DFT results

We ran r2SCAN meta-GGA on the Cu interstitial in rutile SnO₂ (P4₂/mnm) (+2 charge state with 1 unpaired e⁻) and found that its on-site force constant of Cu along the softest direction is 4.9 eV/Å², its intermediate principal value of the onsite force-constant tensor Φii of the copper atom is 11.6 eV/Å² and its largest eigenvalue of the on-site force-constant matrix of Cu is 36.0 eV/Å².

We ran DFT (PBEsol) on the Cu interstitial in diamond (C) (-2 charge state with 1 unpaired e⁻) (remark: from a small supercell, whose images affect the defect strongly) and found that its on-site force constant of Cu along the softest direction is 9.5 eV/Å², its intermediate principal value of the onsite force-constant tensor Φii of the copper atom is 35.2 eV/Å² and its largest eigenvalue of the on-site force-constant matrix of Cu is 50.9 eV/Å².